Relaxed structures from a DFT study of interstitial Ru in Ga3AlAs4 (P-43m)

They can include metastable forms and reference structures, such as a clean host or a free molecule. Learned potentials proposed many of the starting structures, and made any amorphous part.

A periodic cell (Al6As24Ga18Ru, charge -1, atomic moments summing to 1 μB), relaxed in r2SCAN with forces of up to 0.21 eV/Å left:
49
Lattice="-5.6712 -5.6712 5.6712 -5.6712 5.6712 5.6712 -5.6712 0 -11.3425" pbc="T T T"
As -7.132 1.406 -7.089
Ga -8.585 -2.842 -5.68
Al -5.689 0 -5.692
Ga -8.547 2.817 -5.671
As -10.029 -4.271 -4.263
As -7.093 -1.397 -4.272
As -9.959 1.408 -4.243
Ga -11.411 -2.85 -2.851
Ga -2.839 -0.003 -2.878
Ga -5.672 2.82 -2.861
Ga -8.512 -0.007 -2.847
Ga -11.374 2.824 -2.825
As -9.928 -1.453 -1.462
As -4.24 -1.409 -1.426
As -12.77 1.383 -1.422
As -7.083 1.41 -1.431
As -9.936 4.234 -1.414
Ga -8.504 -2.853 -0.038
Al -11.3 -0.047 -0.042
Al -5.684 -0.007 -0.013
Al -0.057 -0.022 -0.017
Ga -8.487 2.821 -0.005
As -9.925 -4.26 1.384
As -12.762 -1.448 1.384
As -7.085 -1.436 1.395
As -1.455 -1.434 1.417
Ru -12.734 1.373 1.373
As -9.901 1.382 1.383
As -4.275 1.405 1.407
As -7.075 4.252 1.402
Ga -5.695 -2.857 2.811
Ga -14.252 -0.028 2.821
Ga -8.486 -0.007 2.819
Ga -2.862 -0.01 2.829
Ga -11.291 2.845 2.829
Ga -5.685 2.826 2.829
As -7.119 -4.264 4.23
As -9.924 -1.428 4.228
As -4.294 -1.424 4.245
As -12.759 1.395 4.24
As -7.086 1.414 4.262
As -4.285 4.245 4.253
Al -11.342 -0.015 5.641
Ga -8.532 -2.851 5.655
Al -5.698 -0.007 5.685
Ga -8.522 2.818 5.671
As -7.136 -1.421 7.075
As -9.946 1.406 7.075
Ga -8.539 -0.011 8.507

A periodic cell (Al12As48Ga36Ru, charge +2), relaxed in r2SCAN:
97
Lattice="5.6712 11.3425 5.6712 5.6712 5.6712 -11.3425 -5.6712 11.3425 -5.6712" pbc="T T T"
Ga 2.746 16.914 -14.085
As 4.24 12.777 -12.769
As 1.359 15.536 -12.7
Ga 2.819 19.876 -11.355
Al 5.651 11.368 -11.338
Ga 2.843 14.161 -11.305
Al -0.017 17.018 -11.314
Al 5.666 22.713 -11.32
As 4.269 9.91 -9.941
As 1.404 12.742 -9.907
As 7.089 12.746 -9.918
As -1.435 15.582 -9.914
As 4.266 15.606 -9.934
As 1.425 18.436 -9.936
As 7.081 18.432 -9.927
As 4.263 21.264 -9.935
Ga 5.686 8.526 -8.484
Ga 2.86 11.339 -8.518
Ga 8.48 11.321 -8.48
Ga 0.022 14.203 -8.493
Ga 5.679 14.185 -8.497
Ga 2.866 17.044 -8.521
Ga 8.502 17.008 -8.506
Ga 0.005 19.855 -8.503
Ga 5.674 19.852 -8.503
Ga 2.829 22.671 -8.513
Ga 8.505 22.678 -8.503
Ga 5.637 25.5 -8.518
As 4.268 7.072 -7.098
As 1.457 9.884 -7.132
As 7.061 9.947 -7.061
As 4.243 12.765 -7.083
As 1.436 15.625 -7.113
As 7.09 15.598 -7.084
As 4.262 18.442 -7.079
As 9.926 18.428 -7.079
As 1.414 21.267 -7.085
As 7.085 21.271 -7.084
As 4.241 24.087 -7.09
As -1.417 12.753 -7.048
Ga -2.927 14.268 -5.768
Al 0 5.671 -5.671
Ga 2.859 8.497 -5.674
Al 0.068 11.272 -5.743
Ga 2.822 14.211 -5.698
Ga 8.509 14.179 -5.676
Al 0.015 16.994 -5.694
Al 5.664 17.004 -5.676
Ga 2.827 19.848 -5.672
Ga 8.496 19.842 -5.672
Al 5.663 22.682 -5.674
Al 5.653 11.371 -5.643
As 1.404 7.11 -4.267
As -1.416 9.969 -4.26
As -4.217 12.755 -4.255
Ru -1.415 12.755 -4.259
As 1.373 12.759 -4.261
As -1.416 15.556 -4.255
As 9.93 15.607 -4.259
As 1.406 18.416 -4.261
As 7.08 18.418 -4.262
As 4.249 21.274 -4.251
As 4.242 9.932 -4.248
As 7.097 12.766 -4.249
As 4.246 15.591 -4.247
Ga 2.838 5.699 -2.858
Ga -0.025 19.822 -2.861
Ga 5.663 19.837 -2.858
Ga 0.023 8.526 -2.809
Ga 2.82 11.32 -2.807
Ga 5.673 14.176 -2.836
Ga 2.859 17.044 -2.846
Ga 8.5 17.011 -2.841
Ga 2.804 22.654 -2.828
Ga 0.102 14.27 -2.745
As 1.359 4.307 -1.475
As -1.415 12.76 -1.456
As 4.257 7.078 -1.415
As 1.438 9.904 -1.389
As 4.248 12.761 -1.423
As 7.082 15.601 -1.418
As 1.476 15.657 -1.361
As -1.422 18.415 -1.422
As 4.265 18.452 -1.402
As 1.384 21.244 -1.441
Ga 2.857 8.485 0.025
Al 0.025 11.328 -0.014
Al 5.669 11.338 -0.003
Ga 2.854 14.161 0.023
Ga 8.496 14.172 -0.011
Ga 2.804 19.866 -0.028
Al 0.01 22.664 -0.022
As 4.254 9.931 1.416
As 7.091 12.758 1.42
As 4.256 15.602 1.418
As 1.431 18.449 1.431
Ga 5.646 14.156 2.816

A periodic cell (Al12As48Ga36Ru, atomic moments summing to 1.8 μB), relaxed in r2SCAN:
97
Lattice="5.6712 11.3425 5.6712 5.6712 5.6712 -11.3425 -5.6712 11.3425 -5.6712" pbc="T T T"
As 1.375 18.428 -15.6
Ga 2.785 16.963 -14.133
As 4.25 24.103 -12.755
As 1.388 15.566 -12.733
As 4.253 18.428 -12.721
Ga 2.839 8.505 -11.343
Al -0.001 11.34 -11.341
Al 5.663 11.35 -11.335
Ga 2.846 14.167 -11.331
Al -0.009 17.02 -11.333
Ga 2.826 19.857 -11.333
Al 5.66 22.694 -11.33
As 4.254 9.927 -9.928
As 1.416 12.756 -9.926
As 7.085 12.76 -9.924
As -1.42 15.595 -9.928
As 4.259 15.596 -9.923
As 1.413 18.43 -9.922
As 7.09 18.429 -9.919
As 4.252 21.272 -9.919
As 7.088 24.1 -9.922
Ga 2.835 5.67 -8.505
Ga 5.665 8.515 -8.497
Ga 2.843 11.346 -8.512
Ga 8.498 11.345 -8.498
Ga 0.005 14.183 -8.509
Ga 5.673 14.178 -8.504
Ga 2.839 17.015 -8.509
Ga 5.672 19.85 -8.505
Ga 2.831 22.684 -8.502
Ga 8.504 22.68 -8.505
Ga 5.654 25.507 -8.512
As 4.254 7.085 -7.086
As 1.435 9.904 -7.112
As 7.082 9.93 -7.08
As -1.41 12.748 -7.11
As 4.257 12.761 -7.088
As 1.42 15.599 -7.091
As 7.086 15.596 -7.085
As 4.256 18.43 -7.09
As 9.919 18.425 -7.092
As 1.414 21.268 -7.086
As 7.087 21.267 -7.084
As 4.248 24.096 -7.082
Al 0 5.67 -5.672
Ga 2.839 8.502 -5.67
Al 0.033 11.305 -5.707
Al 5.666 11.346 -5.666
Ga -2.887 14.224 -5.723
Ga 2.836 14.182 -5.676
Ga 8.502 14.177 -5.667
Al 0.009 17.018 -5.681
Al 5.675 17.015 -5.674
Ga 2.836 19.848 -5.676
As 1.415 7.088 -4.257
As -1.408 9.902 -4.264
As 4.255 9.924 -4.255
As 1.435 12.747 -4.262
Ru -1.417 12.758 -4.258
As 7.084 12.759 -4.251
As -1.416 15.634 -4.258
As 4.261 15.599 -4.261
As 9.92 15.595 -4.255
As 1.419 18.433 -4.258
As 7.092 18.427 -4.258
As 4.252 21.265 -4.26
Ga 2.845 5.682 -2.846
Ga 0.009 8.505 -2.826
Ga 5.671 8.509 -2.836
Ga 2.838 11.334 -2.827
Ga 0.047 14.226 -2.786
Ga 5.668 14.178 -2.836
Ga 2.849 17.022 -2.847
Ga -0.001 19.843 -2.835
Ga 5.667 19.841 -2.847
Ga 2.827 22.674 -2.838
As 1.388 4.28 -1.448
As -1.418 7.086 -1.419
As 4.256 7.093 -1.417
As 1.419 9.923 -1.41
As 4.257 12.757 -1.414
As 1.444 15.627 -1.389
As 7.085 15.596 -1.416
As 4.257 18.43 -1.417
As 1.411 21.265 -1.418
Ga 2.838 8.504 0.006
Al 0.009 11.337 0.007
Al 5.67 11.339 0
Ga 2.843 14.168 0.01
Ga 8.502 14.177 0
Ga 2.828 19.847 -0.007
As 4.258 9.922 1.417
As 7.085 12.754 1.414
As 4.254 15.599 1.415
Ga 2.834 11.334 2.834
Ga 5.66 14.165 2.824
Al 5.662 11.332 5.663

A periodic cell (Al12As48Ga36Ru, charge -2), relaxed in r2SCAN:
97
Lattice="5.6712 11.3425 5.6712 5.6712 5.6712 -11.3425 -5.6712 11.3425 -5.6712" pbc="T T T"
As 1.186 18.455 -15.474
Ga 2.79 16.932 -14.094
As 1.366 15.515 -12.76
As 4.25 12.734 -12.739
As 4.211 18.37 -12.686
As 4.276 24.108 -12.717
Al -0.001 16.999 -11.366
Al 5.649 5.674 -11.305
Al 5.665 11.315 -11.34
Ga 2.817 14.144 -11.348
Al 5.675 17.019 -11.314
Ga 2.848 19.839 -11.314
As 4.232 9.939 -9.915
As 7.078 12.747 -9.924
As 1.394 12.769 -9.917
As -1.418 15.602 -9.939
As 4.24 15.576 -9.937
As 1.402 18.414 -9.928
As 4.269 21.276 -9.925
As 7.069 24.055 -9.941
Ga 2.843 5.665 -8.497
Ga 2.79 11.33 -8.516
Ga 8.525 11.382 -8.48
Ga 0.008 14.223 -8.489
Ga 5.647 14.156 -8.519
Ga 2.829 16.992 -8.516
Ga 8.494 17.005 -8.514
Ga 5.672 19.836 -8.51
Ga 2.824 22.656 -8.508
Ga 5.642 25.463 -8.53
Ga 5.628 8.593 -8.414
As -1.299 12.657 -7.223
As 4.237 7.089 -7.058
As 1.416 9.856 -7.133
As 4.238 12.739 -7.1
As 1.424 15.61 -7.056
As 7.071 15.572 -7.1
As 4.253 18.404 -7.104
As 1.395 21.244 -7.095
As 7.091 21.258 -7.082
As 4.234 24.07 -7.083
As 7.113 9.959 -7.043
Ga 2.799 8.482 -5.667
Al 0.054 11.267 -5.702
Al 5.65 11.341 -5.657
Ga 2.846 14.162 -5.658
Ga 8.485 14.158 -5.662
Ga -2.953 14.297 -5.698
Al 5.662 16.985 -5.677
Ga 2.827 19.815 -5.689
Ga 8.519 19.833 -5.672
Al 5.673 22.673 -5.665
Al 0.005 17.046 -5.648
Ru -2.302 12.089 -5.006
As -1.339 9.783 -4.31
As 4.235 9.909 -4.259
As 1.462 12.696 -4.3
As 9.9 15.568 -4.254
As -1.48 15.699 -4.301
As 7.094 18.398 -4.276
As 4.257 21.217 -4.3
As 1.396 7.084 -4.236
As 7.064 12.746 -4.239
As 4.242 15.599 -4.247
As 1.434 18.431 -4.228
Ga -0.799 13.438 -3.607
Ga 2.825 5.666 -2.859
Ga 5.658 19.796 -2.859
Ga 2.871 22.658 -2.878
Ga 0.013 8.498 -2.775
Ga 5.647 8.489 -2.848
Ga 2.847 11.351 -2.825
Ga 5.652 14.174 -2.828
Ga 2.752 16.918 -2.764
Ga 0.023 19.86 -2.799
As 1.243 15.433 -1.577
As 1.35 4.264 -1.497
As 4.242 18.365 -1.457
As 4.243 7.077 -1.42
As 1.429 9.938 -1.389
As 4.236 12.773 -1.391
As 7.084 15.593 -1.409
As 1.456 21.292 -1.374
Ga 2.74 14.259 -0.077
Al 0.073 16.928 -0.067
Ga 2.838 8.497 0.013
Al 5.656 11.338 -0.011
Ga 8.5 14.167 0.002
Al 5.66 17.009 0.006
Ga 2.862 19.775 -0.004
As 4.265 9.915 1.429
As 7.08 12.734 1.406
As 1.431 12.766 1.415
As 4.222 15.583 1.385
Ga 5.627 14.152 2.792
Ga 2.836 17.002 2.83
As 4.248 12.731 4.245

A periodic cell (Al12As48Ga36Ru, charge -1, atomic moments summing to 0.9 μB), relaxed in r2SCAN:
97
Lattice="5.6712 11.3425 5.6712 5.6712 5.6712 -11.3425 -5.6712 11.3425 -5.6712" pbc="T T T"
Ga 0.138 14.144 -14.14
As 4.255 12.745 -12.751
As 1.467 15.602 -12.711
As 4.256 18.434 -12.745
As 4.21 24.148 -12.721
Al 0.019 11.332 -11.351
Al -0.033 17.015 -11.374
Al 5.677 11.338 -11.333
Ga 2.869 14.177 -11.308
Al 5.668 17.016 -11.324
Ga 2.823 19.856 -11.34
Al 5.64 22.708 -11.335
As 1.375 18.435 -9.954
As 4.253 9.922 -9.927
As 1.422 12.754 -9.924
As 7.08 12.762 -9.916
As -1.417 15.596 -9.929
As 4.268 15.6 -9.897
As 7.077 18.422 -9.893
As 4.235 21.288 -9.93
Ga 5.655 8.493 -8.503
Ga 2.836 11.334 -8.501
Ga 8.494 11.358 -8.48
Ga -0.005 14.177 -8.514
Ga 5.68 14.181 -8.468
Ga 2.791 17.017 -8.535
Ga 8.501 17.006 -8.458
Ga 5.652 19.869 -8.522
Ga 2.834 22.724 -8.508
As 4.199 7.041 -7.15
As 1.404 9.911 -7.099
As 7.066 9.924 -7.081
As -1.42 12.761 -7.09
As 4.241 12.757 -7.079
As 1.392 15.6 -7.097
As 7.036 15.635 -7.054
As 4.164 18.494 -7.144
As 7.098 21.249 -7.091
As 1.396 21.304 -7.094
As 4.298 24.107 -7.096
Ga 2.829 8.48 -5.698
Al -0.013 11.326 -5.681
Al -5.555 11.363 -5.685
Al 5.667 11.357 -5.66
Ga -2.805 14.21 -5.662
Ga 2.801 14.171 -5.677
Al 0.002 17.032 -5.669
Al 5.515 17.08 -5.748
Ga 8.516 19.815 -5.669
Ga 2.787 19.88 -5.665
Ga 2.853 25.514 -5.69
Ga 8.575 14.281 -5.556
As 1.408 7.076 -4.262
As -1.419 9.914 -4.254
As 4.24 9.913 -4.273
As 1.385 12.745 -4.258
Ru 6.765 15.544 -4.325
As 4.143 15.626 -4.28
As 7.051 18.386 -4.313
As 4.271 21.257 -4.273
As -4.208 12.795 -4.245
As 7.053 12.761 -4.236
As -1.402 15.63 -4.233
As 10.185 15.582 -4.236
As 1.388 18.456 -4.238
Ga 8.531 16.873 -2.964
Ga 2.796 11.309 -2.855
Ga 5.681 19.81 -2.862
Ga 2.862 22.673 -2.859
Ga 0.021 2.816 -2.835
Ga 2.837 5.672 -2.839
Ga -0.006 8.488 -2.833
Ga 5.663 8.518 -2.836
Ga -2.822 11.342 -2.828
Ga 5.534 14.106 -2.754
Ga -0.002 14.181 -2.823
Ga 2.797 17.018 -2.825
Ga -0.029 19.863 -2.822
As 1.423 4.256 -1.415
As 4.248 7.096 -1.416
As 1.394 9.913 -1.406
As 4.161 12.715 -1.371
As 1.384 15.613 -1.391
As 7.077 15.556 -1.421
As 4.259 18.414 -1.427
As 1.457 21.258 -1.444
Ga 2.831 8.508 0.012
Al 5.658 11.345 0.014
Ga 2.789 14.19 0.034
Al 5.683 16.994 -0.025
Ga 2.848 19.831 -0.007
As 4.238 9.937 1.426
As 7.106 12.751 1.406
As 4.282 15.574 1.409
As 1.466 18.381 1.415
Ga 2.867 16.97 2.838
As 4.293 12.741 4.271

A periodic cell (Al12As48Ga36Ru, charge +1, atomic moments summing to 0.9 μB), relaxed in r2SCAN:
97
Lattice="5.6712 11.3425 5.6712 5.6712 5.6712 -11.3425 -5.6712 11.3425 -5.6712" pbc="T T T"
As 1.318 18.428 -15.597
Ga 2.831 11.344 -14.174
Ga 2.821 22.651 -14.17
Ga 2.708 16.967 -14.14
As 4.239 12.782 -12.765
As 1.365 15.558 -12.72
Ga 2.829 19.867 -11.378
Al 5.652 11.369 -11.341
Ga 2.831 14.173 -11.316
Al -0.016 17.018 -11.315
Al 5.671 22.705 -11.333
As 4.242 9.941 -9.94
As 1.391 12.763 -9.906
As -1.428 15.587 -9.906
As 4.27 15.605 -9.941
As 1.44 18.429 -9.943
As 7.068 18.429 -9.943
As 4.26 21.264 -9.943
Ga 5.622 8.525 -8.488
Ga -2.854 11.324 -8.471
Ga 2.841 11.358 -8.515
Ga 0.009 14.2 -8.466
Ga 5.691 14.179 -8.519
Ga 2.865 17.029 -8.518
Ga 0.023 19.839 -8.508
Ga 5.671 19.853 -8.51
Ga 2.833 22.671 -8.516
Ga 5.64 25.505 -8.518
As 4.242 7.076 -7.073
As 1.449 9.905 -7.113
As 7.058 9.928 -7.088
As 4.271 12.763 -7.103
As 1.457 15.606 -7.092
As 7.09 15.595 -7.094
As 4.263 18.44 -7.08
As 9.899 18.432 -7.103
As 1.42 21.265 -7.085
As 7.076 21.278 -7.087
As 4.24 24.092 -7.09
As -1.419 12.756 -7.03
Al -0.004 5.679 -5.665
Ga -2.856 8.541 -5.684
Ga 2.839 8.501 -5.659
Al 0.094 11.316 -5.696
Al 5.663 11.35 -5.661
Ga -2.971 14.22 -5.709
Ga 2.884 14.199 -5.684
Ga 8.493 14.16 -5.68
Al 0.015 16.98 -5.688
Al 5.687 17.02 -5.676
Al 11.29 16.995 -5.692
Ga 2.832 19.849 -5.666
Ga 8.495 19.856 -5.678
Al 5.659 22.689 -5.667
As 4.269 9.91 -4.251
As -1.413 9.976 -4.258
Ru -1.42 12.758 -4.256
As 1.495 12.751 -4.263
As -1.413 15.552 -4.26
As 9.9 15.585 -4.259
As 1.409 18.413 -4.262
As 7.09 18.435 -4.254
As 1.396 7.108 -4.248
As 7.084 12.754 -4.25
As 4.279 15.615 -4.247
As 4.247 21.278 -4.241
Ga -0.013 19.826 -2.851
Ga 2.837 5.693 -2.845
Ga 0.012 8.541 -2.81
Ga 2.881 11.325 -2.814
Ga 0.132 14.22 -2.8
Ga 5.678 14.179 -2.83
Ga 2.861 17.039 -2.842
Ga 8.498 17.011 -2.833
Ga 5.668 19.849 -2.843
As 1.367 4.295 -1.456
As -1.414 12.759 -1.469
As 4.27 7.075 -1.416
As 1.455 9.919 -1.408
As 4.278 12.76 -1.399
As 1.466 15.639 -1.382
As 7.081 15.605 -1.409
As -1.424 18.412 -1.427
As 4.259 18.455 -1.4
As 1.375 21.261 -1.42
Ga 2.864 8.492 0.01
Al 0.013 11.329 -0.039
Al 5.693 11.339 0.014
Ga 2.851 14.164 0.016
Ga 8.503 14.179 -0.003
As 1.434 7.074 1.41
As 4.261 9.929 1.416
As 7.106 12.762 1.435
As 4.251 15.604 1.418
As 1.427 18.448 1.423
Ga 2.819 11.338 2.819
Ga 5.649 14.164 2.82

A periodic cell (Al6As24Ga18Ru, charge -2), relaxed in r2SCAN with forces of up to 0.16 eV/Å left:
49
Lattice="-5.6712 -5.6712 5.6712 -5.6712 5.6712 5.6712 -5.6712 0 -11.3425" pbc="T T T"
As -9.871 -1.428 -7.078
As -7.043 1.397 -7.102
Ga -8.422 -2.88 -5.697
Al -5.603 -0.032 -5.702
Ga -8.437 2.842 -5.68
As -9.86 -4.285 -4.282
As -12.711 -1.438 -4.274
As -7.056 -1.416 -4.296
As -9.913 1.442 -4.294
As -4.236 1.4 -4.259
As -12.729 4.257 -4.24
Ga -11.276 -2.859 -2.852
Ga -8.472 0.015 -2.917
Ga -14.102 -0.011 -2.843
Ga -2.831 -0.028 -2.834
Ga -11.3 2.845 -2.827
Ga -5.726 -2.672 -2.665
As -7.033 1.419 -1.555
As -9.82 -1.439 -1.472
As -15.54 -1.416 -1.424
As -12.656 1.373 -1.42
As -9.835 4.226 -1.425
As -4.257 -1.313 -1.299
Ga -8.467 -2.871 0.016
Al -16.97 -0.025 0.005
Al -11.088 0.065 0.019
Al -5.824 0.06 0.076
Ga -8.497 2.747 0.061
Ru -8.489 0.256 0.313
As -12.649 -1.383 1.327
As -4.261 1.428 1.421
As -7.067 4.25 1.412
As -7.019 -1.555 1.471
As -10.118 1.591 1.606
Ga -11.291 -2.787 2.798
Ga -14.093 -0.043 2.797
Ga -2.824 0.011 2.823
Ga -8.502 0.062 2.786
Ga -5.652 2.853 2.846
Ga -5.607 -2.903 2.886
As -9.864 -1.405 4.242
As -7.07 -4.298 4.281
As -12.739 1.394 4.267
As -7.072 1.425 4.255
Al -5.648 0.007 5.649
Ga -8.493 -2.843 5.667
Al -11.302 -0.02 5.668
Ga -8.489 2.847 5.672
As -9.866 1.384 7.089

A periodic cell (Al6As24Ga18Ru, charge -1, atomic moments summing to 0.9 μB), relaxed in r2SCAN with forces of up to 0.18 eV/Å left:
49
Lattice="-5.6712 -5.6712 5.6712 -5.6712 5.6712 5.6712 -5.6712 0 -11.3425" pbc="T T T"
As -7.076 -1.401 -9.906
Ga -8.512 -0.011 -8.486
As -9.931 -1.424 -7.067
As -7.073 1.39 -7.085
As -9.939 4.197 -7.042
Al -11.331 -5.667 -5.658
Ga -8.447 -2.854 -5.736
Al -5.697 -0.093 -5.692
Al -11.332 0.003 -5.637
Ga -8.458 2.81 -5.646
As -9.9 -4.235 -4.275
As -4.249 1.373 -4.29
As -9.937 1.451 -4.226
As -7.042 -1.313 -4.061
Ga -5.648 2.788 -2.852
Ga -11.33 -2.85 -2.815
Ga -8.609 0.015 -2.762
Ga -2.829 -0.006 -2.848
Ga -11.396 2.853 -2.78
As -12.788 1.178 -1.601
As -4.193 -1.426 -1.386
As -7.055 1.377 -1.415
As -9.776 4.241 -1.383
As -9.953 -1.437 -1.348
Ru -11.687 2.964 -0.211
Ga -8.489 -2.876 -0.003
Al -5.644 -0.026 0.002
Al -11.369 0.076 0
Ga -8.375 2.84 0.028
As -12.707 -1.426 1.413
As -7.078 -1.432 1.407
As -4.247 1.402 1.423
As -9.879 1.456 1.412
As -7.013 4.262 1.467
Ga -5.671 -2.826 2.837
Ga -14.149 -0.002 2.779
Ga -8.509 -0.029 2.84
Ga -11.309 2.842 2.869
Ga -5.656 2.794 2.87
As -7.071 -4.271 4.237
As -12.74 1.391 4.238
As -9.918 -1.458 4.26
As -7.081 1.386 4.273
Ga -8.487 -2.874 5.662
Al -11.332 -0.013 5.653
Ga -8.458 2.834 5.692
As -7.082 -1.458 7.076
As -9.945 1.432 7.057
Ga -8.644 -0.115 8.415

A periodic cell (Al6As24Ga18Ru, charge +2), relaxed in HSE06:
49
Lattice="-5.6712 -5.6712 5.6712 -5.6712 5.6712 5.6712 -5.6712 0 -11.3425" pbc="T T T"
As -7.096 1.406 -7.09
Ga -8.643 -2.748 -5.795
Al -5.693 -0.011 -5.671
Ga -8.547 2.837 -5.709
As -9.887 -4.27 -4.27
As -7.101 -1.494 -4.273
As -9.937 1.404 -4.264
As -4.267 1.404 -4.276
As -12.753 4.243 -4.25
Ga -8.521 -0.023 -2.861
Ga -2.817 0.014 -2.86
Ga -11.348 -2.85 -2.84
Ga -11.357 2.81 -2.838
Ga -5.561 -2.746 -2.747
As -9.904 -1.455 -1.467
As -7.107 1.406 -1.452
As -4.196 -1.354 -1.363
As -12.811 1.406 -1.378
As -9.994 4.199 -1.376
Al -11.3 -0.073 -0.086
Ga -8.523 -2.858 -0.036
Al -5.703 0.011 -0.001
Ga -8.521 2.816 -0.024
As -12.771 -1.382 1.4
As -7.124 -1.43 1.381
Ru -12.768 1.402 1.398
As -9.994 1.405 1.409
As -4.269 1.41 1.402
As -7.112 4.243 1.384
Ga -5.715 -2.858 2.797
Ga -11.328 -2.834 2.837
Ga -8.552 -0.054 2.835
Ga -2.838 0.008 2.808
Ga -5.707 2.808 2.802
Ga -14.269 -0.115 2.911
As -4.347 -1.355 4.175
As -12.739 1.405 4.185
As -7.134 1.403 4.217
As -4.294 4.214 4.225
As -7.073 -4.267 4.261
As -9.924 -1.457 4.26
Al -11.328 -0.041 5.642
Al -5.655 5.63 5.648
Ga -8.502 -2.863 5.674
Al -5.721 0.018 5.667
Ga -8.495 2.812 5.679
As -7.089 -1.431 7.089
As -9.942 1.404 7.075
Ga -8.559 -0.055 8.502

A periodic cell (Al6As24Ga18Ru, charge +1, net moment 1 μB), relaxed in HSE06:
49
Lattice="-5.6712 -5.6712 5.6712 -5.6712 5.6712 5.6712 -5.6712 0 -11.3425" pbc="T T T"
As -7.127 1.405 -7.066
Ga -8.667 -2.803 -5.728
Al -5.699 -0.026 -5.678
Ga -8.555 2.849 -5.679
As -10.028 -4.27 -4.258
As -7.097 -1.488 -4.268
As -4.266 1.405 -4.297
As -9.942 1.408 -4.241
Ga -8.513 -0.033 -2.855
Ga -2.829 0.008 -2.881
Ga -11.414 -2.841 -2.828
Ga -11.365 2.809 -2.808
As -9.928 -1.455 -1.469
As -7.074 1.404 -1.472
As -4.204 -1.379 -1.394
As -12.806 1.398 -1.365
As -9.962 4.202 -1.379
Ga -8.516 -2.86 -0.062
Al -11.268 -0.038 -0.045
Al -5.688 0 -0.015
Ga -8.459 2.82 -0.031
As -12.771 -1.377 1.397
As -7.099 -1.45 1.369
Ru -12.772 1.399 1.4
As -9.864 1.395 1.386
As -4.269 1.406 1.403
As -7.076 4.262 1.378
Ga -5.703 -2.861 2.8
Ga -11.321 -2.821 2.811
Ga -8.484 -0.04 2.823
Ga -2.849 -0.001 2.823
Ga -5.695 2.818 2.81
Ga -14.313 -0.062 2.86
Ga -11.204 2.871 2.86
As -7.105 -4.263 4.236
As -9.904 -1.438 4.233
As -4.333 -1.381 4.207
As -12.741 1.405 4.173
As -7.099 1.405 4.242
As -4.309 4.233 4.251
Al -11.324 -0.023 5.615
Ga -8.513 -2.854 5.668
Al -5.706 0.009 5.687
Ga -8.506 2.805 5.676
Al -5.728 5.634 5.655
As -7.124 -1.411 7.094
As -9.944 1.397 7.074
As -7.108 4.22 7.105
Ga -8.564 -0.033 8.526

A periodic cell (Al6As24Ga18Ru, net moment 2 μB), relaxed in HSE06:
49
Lattice="-5.6712 -5.6712 5.6712 -5.6712 5.6712 5.6712 -5.6712 0 -11.3425" pbc="T T T"
As -7.087 1.422 -7.099
Ga -8.56 -2.787 -5.718
Al -5.667 0.022 -5.676
Ga -8.52 2.823 -5.683
As -9.959 -4.264 -4.256
As -7.084 -1.372 -4.26
As -9.938 1.42 -4.253
Ga -11.35 -2.828 -2.844
Ga -5.619 -2.786 -2.793
Ga -8.509 0.016 -2.836
Ga -2.821 0.005 -2.848
Ga -11.352 2.837 -2.839
Ga -5.657 2.826 -2.829
As -9.907 -1.431 -1.441
As -4.224 -1.392 -1.392
As -12.763 1.405 -1.438
As -7.085 1.419 -1.412
As -9.944 4.234 -1.394
Ga -8.502 -2.831 -0.003
Al -11.311 -0.038 -0.037
Al -5.678 0.007 0.008
Ga -8.494 2.838 0.004
As -9.911 -4.251 1.415
As -12.75 -1.452 1.405
As -7.087 -1.415 1.417
As -1.419 -1.416 1.413
Ru -12.754 1.413 1.41
As -9.904 1.405 1.408
As -4.252 1.42 1.413
As -7.078 4.253 1.42
Ga -5.679 -2.843 2.819
Ga -8.511 -0.013 2.844
Ga -2.825 0.01 2.822
Ga -5.676 2.825 2.834
Ga -14.216 -0.057 2.877
As -7.081 -4.256 4.246
As -4.279 -1.389 4.224
As -4.263 4.241 4.249
As -9.917 -1.429 4.259
As -12.749 1.41 4.284
As -7.091 1.413 4.255
Ga -8.498 -2.845 5.666
Al -11.326 -0.015 5.671
Al -5.684 0.006 5.68
Ga -8.496 2.824 5.681
Al -5.673 5.658 5.657
As -7.097 -1.417 7.083
As -9.924 1.415 7.087
Ga -8.525 -0.017 8.507

A periodic cell (Al6As24Ga18Ru, charge -1, net moment 1 μB), relaxed in HSE06 with forces of up to 0.14 eV/Å left:
49
Lattice="-5.6712 -5.6712 5.6712 -5.6712 5.6712 5.6712 -5.6712 0 -11.3425" pbc="T T T"
As -7.121 1.334 -7.163
Ga -8.462 -2.847 -5.692
Al -5.691 -0.018 -5.69
Ga -8.48 2.778 -5.711
As -9.862 -4.265 -4.263
As -7.057 -1.454 -4.253
As -9.887 1.347 -4.291
As -4.274 1.368 -4.255
As -12.514 4.202 -4.237
Ga -11.349 -2.889 -2.863
Ga -8.512 -0.068 -2.864
Ga -5.671 2.816 -2.852
Ga -2.875 -0.065 -2.809
Ga -11.2 2.772 -2.804
As -15.543 -1.452 -1.45
As -7.16 1.435 -1.47
As -9.944 -1.466 -1.437
As -4.302 -1.431 -1.381
As -12.72 1.4 -1.442
As -9.88 4.243 -1.372
Al -5.809 0.029 -0.07
Ga -8.532 -2.872 0.008
Al -16.902 -0.022 -0.015
Al -11.337 -0.028 -0.018
Ga -8.506 2.816 0.047
Ru -4.567 -1.526 1.309
As -12.753 -1.45 1.389
As -7.174 -1.419 1.413
As -9.952 1.389 1.428
As -4.31 1.356 1.389
As -7.089 4.223 1.448
Ga -2.82 -0.166 2.699
Ga -14.157 -0.036 2.834
Ga -5.667 2.788 2.85
Ga -5.785 -2.939 2.919
Ga -8.542 -0.018 2.861
Ga -11.339 2.806 2.871
As -4.255 -1.475 4.246
As -7.133 -4.347 4.319
As -9.951 -1.451 4.27
As -12.762 1.382 4.272
As -7.123 1.414 4.281
Al -5.671 -0.034 5.632
Ga -8.544 -2.878 5.699
Al -11.352 -0.036 5.692
Ga -8.423 2.885 5.773
As -7.074 -1.45 7.064
As -9.954 1.375 7.098
Ga -8.477 -0.008 8.47
